First-principles data

r2SCAN+rVV10 gives WF6 on clean β-Mo2N(001) (molecularly adsorbed at 0.69 per nm²) (remark: the surface is metastable, as it has a lower form) a shortest bond from adsorbate W to surface Mo of 2.62 Å, a shortest bond from adsorbate F to surface Mo of 2.10 Å, a shortest bond from adsorbate W to surface N of 2.10 Å and a largest change in W-F bond length on adsorption of 0.299 Å. r2SCAN+rVV10 predicts that W(NtBu)2(NMe2)2 adsorbed on bare Mo(110) (molecularly adsorbed at 0.65 per nm²) (remark: partly dissociated, with a bond stretched by over 18%; at best metastable, as a reacted form is lower in r2SCAN+rVV10) has a shortest bond from adsorbate W to surface Mo of 2.67 Å, a shortest bond from adsorbate N to surface Mo of 1.99 Å, a largest change in W-N bond length on adsorption of 0.505 Å, a largest change in C-N bond length on adsorption of 0.041 Å and a largest change in C-H bond length on adsorption of 0.021 Å.